First-principles data

YPd4P2 (#136), neutral Pd-on-P antisite, simulation box of 28 atoms; optB88-vdW; density of states within about 0.4 eV of the Fermi energy: 0.571 states/eV per atom